Calculated properties

Compound & Space group & System & Method & Remark & Result & observed \\
\hline
(101) tetragonal U$_{3}$Si surface & - & 9.7 Å thick film & PBEsol & - & surface energy 1.93 J/m2 & - \\
TaVCdBr$_{6}$ (tantalum vanadium cadmium bromide) & Cm, #8 & - & r²SCAN+D3(BJ) & - & density of states within about 0.4 eV of the Fermi level 0.132 states/eV per atom; spin polarisation near the Fermi level 43.66 %; largest spin moment on one atom 2.100 μB & - \\
PbTe (lead telluride) & P6$_{3}$/mmc, #194 & (11$\bar{2}$0) slab, 6.7 Å thick film & PBEsol & - & work function 4.43 eV & PbTe (cubic, Fm-3m): work function = 5 eV (298 K) \\
BiSbSe2Te & R3m & - & PET-OMat-S+D3(BJ) (machine-learned potential) & - & energy of formation -0.25 eV/atom & - \\
Co-Zn compound Co$_{3}$Zn & P4/mmm, #123 & - & PBEsol & without LO-TO splitting & top optical phonon 279 cm-1 & - \\
Y$_{4}$AlS$_{3}$ (yttrium aluminum sulfide) & Cmmm, #65 & In dopant on an Al site, substituted fraction x = 1/4 & MS0 & doubtful: it includes the strain energy of another functional's geometry & substitution energy -0.10 eV & - \\
Heusler AlNi$_{2}$Hf & - & Zr dopant on a Hf site, substituted fraction x = 1/8 & PBEsol & - & density of states within about 0.4 eV of the Fermi level 0.675 states/eV per atom & - \\
Ca-Au-In-Ga compound Ca$_{2}$Au$_{3}$InGa$_{4}$ & P$\bar{4}$m2, #115 & Cd dopant on a Ga site (site 1 of 3), x_Cd = 25% & MS2 & - & density of states within about 0.4 eV of the Fermi level 0.401 states/eV per atom & - \\
Bi$_{3}$O$_{4}$Br & P4/mmm, #123 & Ge dopant on a Bi site (8-fold site), substituted fraction x = 1/12 & GW (G0W0@HSE06) & - & calculated gap between filled and empty levels 1.370 eV & - \\
LaN$_{2}$ (lanthanum nitride) & Fm$\bar{3}$m, #225 & (110) slab, 4.1 Å thick film & HSE06 & doubtful: the cells may differ in a second way, such as a distortion that only some of them made, so their differences needn't come from the stated change & work function 3.08 eV & - \\
Ba-Ca-Pd compound BaCa$_{3}$Pd$_{8}$ & P3m1, #156 & La dopant on a Ca site (next to 4 Ca and 12 Pd), substituted fraction x = 1/9 & OFR2 & doubtful: it includes the strain energy of another functional's geometry & substitution energy -0.49 eV & - \\
Sc-Co-Ag compound Sc$_{6}$CoAg$_{2}$ & Amm2, #38 & neutral Sc vacancy (site 4 of 4), supercell of 27 atoms & r2SCAN & doubtful: the result may have an error that comes from the set-up or the analysis & mean outward shift of the defect site's first shell of neighbours -0.337 Å & - \\